CoRhNbO6 (P42nm) by r2SCAN+U => closest Co–O contact distance 1.87 Å, closest Nb–O contact distance 1.93 Å, closest Rh–O contact distance 1.97 Å
monoclinic TcTl₂I₄Cl₂ (C2/m, #12) by r2SCAN+rVV10 => closest Tc–Cl contact distance 2.35 Å, closest Tc–I contact distance 2.73 Å, closest Tl–Cl contact distance 3.26 Å
tetragonal ThBiNSe₂ (P4/nmm, #129) by r2SCAN+rVV10 => closest Th–N contact distance 2.35 Å, closest Bi–Se contact distance 2.64 Å
orthorhombic GaSr₂TeSe₅ (Cmc2₁, #36) by r2SCAN+rVV10 => closest Ga–Se contact distance 2.38 Å, closest Te–Se contact distance 2.61 Å, closest Sr–Se contact distance 3.12 Å
Pd8ZnSe2 (Cm) by DFT (r2SCAN) => closest Pd–Se contact distance 2.51 Å, closest Pd–Zn contact distance 2.54 Å
ZnGaAl4 (Cmcm) by DFT (r2SCAN) => closest Ga–Al contact distance 2.66 Å, closest Al–Al contact distance 2.73 Å, closest Zn–Al contact distance 2.77 Å
tetragonal Zn₇IrSr₂ (P-4m2, #115) by DFT (r2SCAN) => closest Ir–Zn contact distance 2.53 Å, closest Zn–Zn contact distance 2.53 Å, closest Sr–Zn contact distance 3.24 Å
tetragonal AgCs₅Br₄ (I4/mmm, #139) by r2SCAN+rVV10 => closest Cs–Br contact distance 3.60 Å, closest Cs–Ag contact distance 3.63 Å
rhombohedral MnCa₃Sr₄O₈ (R-3m, #166) by r2SCAN+U => closest Mn–O contact distance 2.39 Å, closest Ca–O contact distance 2.42 Å, closest Sr–O contact distance 2.52 Å
Ra2CoReO6 (Fm-3m) by r2SCAN+U => closest Re–O contact distance 1.93 Å, closest Co–O contact distance 2.18 Å, closest Ra–O contact distance 2.91 Å
rhombohedral Fe₈VSc₃ (R3m, #160) by DFT (r2SCAN) => closest Fe–Fe contact distance 2.45 Å, closest Sc–Fe contact distance 2.86 Å, closest V–Fe contact distance 2.86 Å
orthorhombic SnP₄O₁₂ (Pbcn, #60) by DFT (r2SCAN) => closest P–O contact distance 1.45 Å, closest Sn–O contact distance 2.00 Å
orthorhombic RuCa₇N₆ (Pbcn, #60) by DFT (r2SCAN) => closest Ru–N contact distance 1.91 Å, closest Ca–N contact distance 2.30 Å
monoclinic La₅S₆ (C2/m, #12) by r2SCAN+rVV10 => closest La–S contact distance 2.91 Å
orthorhombic Mn₂NiSe₅ (Cmcm, #63) by r2SCAN+rVV10 => closest Ni–Se contact distance 2.26 Å, closest Mn–Se contact distance 2.47 Å
cubic SnHfCaBaO₆ (F-43m, #216) by DFT (r2SCAN) => closest Sn–O contact distance 2.04 Å, closest Hf–O contact distance 2.06 Å, closest Ba–O contact distance 2.90 Å, closest Ca–O contact distance 2.90 Å
K4Ce3TiS8 (R-3m) by r2SCAN+rVV10 => closest Ti–S contact distance 2.63 Å, closest Ce–S contact distance 2.83 Å, closest K–S contact distance 3.14 Å
tetragonal NbFr₂OF₅ (I4mm, #107) by DFT (r2SCAN) => closest Nb–O contact distance 1.76 Å, closest Nb–F contact distance 1.96 Å, closest Fr–F contact distance 3.26 Å
NbV3C2P2 (P3m1) by DFT (r2SCAN) => closest V–C contact distance 2.07 Å, closest Nb–C contact distance 2.20 Å, closest V–P contact distance 2.42 Å
rhombohedral Y₃SmTl₄S₈ (R-3m, #166) by r2SCAN+rVV10 => closest Y–S contact distance 2.75 Å, closest Sm–S contact distance 2.79 Å, closest Tl–S contact distance 3.19 Å
triclinic C₁₆H₁₈S₂ (P-1, #2) by r2SCAN+rVV10 => closest C–H contact distance 1.08 Å, closest C–C contact distance 1.39 Å, closest C–S contact distance 1.76 Å
monoclinic Ga₄Ag₂Ca (C2/m, #12) by DFT (r2SCAN) => closest Ga–Ga contact distance 2.59 Å, closest Ag–Ga contact distance 2.66 Å, closest Ca–Ga contact distance 3.12 Å
La2Zn3GaAl4 (P-4m2) by DFT (r2SCAN) => closest Zn–Al contact distance 2.49 Å, closest Ga–Al contact distance 2.59 Å, closest La–Al contact distance 3.28 Å
tetragonal In₄GeSb₂Te (I-42m, #121) by r2SCAN+rVV10 => closest In–Ge contact distance 2.61 Å, closest In–Sb contact distance 2.82 Å, closest In–Te contact distance 2.94 Å